Calculated properties

Au2Zn in I4/mmm | r2SCAN with the RPA's correction | mean formation energy of a set of vacancies (RPA-corrected) 0.66 eV
L12-ordered CoPt3 | r2SCAN with the RPA's correction | mean formation energy of a set of vacancies (RPA-corrected) 2.12 eV
CaCu2Al3 in P6/mmm | r2SCAN with the RPA's correction | mean formation energy of a set of vacancies (RPA-corrected) 1.20 eV
TiPd2 in I4/mmm | r2SCAN with the RPA's correction | mean formation energy of a set of vacancies (RPA-corrected) 1.83 eV
CsCl-type CaPd | r2SCAN with the RPA's correction | mean formation energy of a set of vacancies (RPA-corrected) 1.40 eV
L12 CoNi3 | r2SCAN with the RPA's correction | mean formation energy of a set of vacancies (RPA-corrected) 1.63 eV
C54-titanium disilicide | r2SCAN with the RPA's correction | mean formation energy of a set of vacancies (RPA-corrected) 2.41 eV
FeAl4 in Im-3m | r2SCAN with the RPA's correction | mean formation energy of a set of vacancies (RPA-corrected) 1.22 eV
body-centered cubic molybdenum | r2SCAN with the RPA's correction | mean formation energy of a set of vacancies (RPA-corrected) 3.29 eV